Calculated properties

protolytic elimination of HCl from WO2Cl2 + PH3 to form WO2(PH2)Cl in the gas phase by transition-state theory with Eckart tunneling on CCSD(T)//ωB97X-D3(BJ) (remark: the same calculation in ωB97M-V missed its lab check on rates; its basis overbinds saddles with such heavy atoms, so the barrier is probably too low) -> base-10 logarithm of the limiting high-pressure rate constant k∞ in cm³ molecule⁻¹ s⁻¹ at 100 °C -30.2, base-10 logarithm of the limiting high-pressure rate constant k∞ in cm³ molecule⁻¹ s⁻¹ at 200 °C -26.6, base-10 logarithm of the limiting high-pressure rate constant k∞ in cm³ molecule⁻¹ s⁻¹ at 300 °C -24.2, base-10 logarithm of the limiting high-pressure rate constant k∞ in cm³ molecule⁻¹ s⁻¹ at 400 °C -22.5
amorphous ternary oxide containing indium and zinc in a mole ratio of 2 to 1, O atom (bonded to 2 In and 1 Zn; 1.77 Å from the defect) at interstitial H (charge -1; as a hydroxyl; nearest metals In at 2.6 Å, In at 2.8 Å, In at 2.8 Å, In at 2.8 Å and In at 3.2 Å) by HSE06 on r2SCAN geometries (remark: such values missed their lab check; a learned potential made the glass; it may ionize in a larger cell; metals trap two of the electrons, and in HSE06 such forms are almost never as stable as charge +1; includes a lasting rearrangement of the glass) -> ¹⁷O quadrupole coupling constant (C_Q) -3.86 MHz
Al(C2H5)3* → Al(C2H5)2* + C2H5* on the (111) face of Al3Sc, Al/Sc-terminated, with 2.5 Cp nm⁻² preadsorbed, slab area 2.03 × 10⁻¹⁴ cm² per cell by optB88-vdW//rev-vdW-DF2 (remark: the same calculation in rev-vdW-DF2 missed its lab check on clean surfaces' barriers; the clean surface's cell may differ in width) -> ETS(covered) − ETS(clean), both relative to the gas phase 0.41 eV
hexagonal La2O3 (space group #164), substitutional Cr impurity at the La site, charge 0, spin 3/2, about Cs symmetry, nucleus: Cr with 4 O at 1.86 to 1.94 Å, part of the defect and with the most spin by PBEsol on HSE06 geometries (remark: not checked against measurements) -> CQ(⁵³Cr) -20.6 MHz
Al1 N1, substitutional Mg impurity at the Al site paired with a substitutional Ge impurity at the Al site, net charge 0 e by r2SCAN -> Bader atomic charge at a single N site (distance to defect centre: 1.1 Å) -2.10 e, Bader atomic charge at a single N site (distance to defect centre: 2.4 Å) -2.15 e, partial charge q from Bader analysis of one N atom 2.5 Å away from the defect center, the lower in signed value of 2 types there -2.38 e, Bader charge of one N atom 2.5 Å from the defect center (higher value of the 2 types at that distance) -2.15 e, Bader atomic charge at a single N site (distance to defect centre: 2.6 Å) -2.39 e, Bader atomic charge at a single Al site (distance to defect centre: 2.7 Å) 2.41 e
bare Mo(110), band of the Si-H stretch of SiH bonded to three Mo (2 modes per cell) at the reacting site after the step Si2H6 → SiH3* + SiH3*, 1.1 nm² cell by r2SCAN+rVV10 (remark: such values missed their lab check in r2SCAN+rVV10; the product may have lower forms) -> lowest harmonic frequency in the band 2190 cm^-1, maximum harmonic wavenumber among the band's modes 2194 cm^-1
Ru(acac)3 adsorbed on Ru(10-15) precovered with 8.9 H per nm², 1.69 nm² cell, acac: acetylacetonate by rev-vdW-DF2 -> adsorbate net charge from Bader charge analysis -1.41 e, adsorbate-induced work function change -1.92 eV, highest harmonic vibrational frequency of the adsorbate 3112 cm^-1
(111) face of bare iridium, ordered monolayer of the thiol C6H6S (R-SH → RS* + ½ H2, R = phenyl), 2-molecule cell, 5.24 molecules/nm² by BEEF-vdW on rev-vdW-DF2 geometries (remark: not checked against measurements) -> substrate work function before coating 5.72 eV